First-principles data

According to PBEsol ΔSCF on r²SCAN+rVV10 geometries, a surface N atom (bonded to 2 H and Si, and to Hf of the adsorbate; donating an H bond to N; level with the adsorbate-free surface's top heavy atom; one of 3 alike) beside the adsorbed product of the step N-H* + HfCl4 → N-HfCl3* + HCl on β-Si$_{3}$N$_{4}$(0001) (6.0 NH$_{2}$/nm², 6.0 NH/nm²) (surface concentration Γ = 0.67 nm⁻²) (remark: its lab check passed, but had no case like this; the product may have lower forms) has a core-level N 1s binding energy (from the vacuum level of the adsorbate-free surface, calibrated to one measured line) of 402.23 eV and a core-level N 1s binding-energy shift (relative to the substrate's own line) of 1.68 eV.
According to PBEsol ΔSCF on r²SCAN+rVV10 geometries, an N atom (in C2H7AlN; bonded to 2 H and Al; accepting an H bond from O) of the adsorbed product of the step O-AlEt2* + NH3 → O-AlEt(NH2)* + C2H6 (earlier: AlEt3 monomer binds at O-H and loses Et as C2H6) on α-cristobalite SiO$_{2}$(101) surface with 4.9 single silanol groups per nm² (surface concentration Γ = 0.61 nm⁻²) (remark: its lab check passed, but had no case like this; the product may have lower forms) has a core-level N 1s binding energy (from the vacuum level of the adsorbate-free surface, calibrated to one measured line) of 403.93 eV.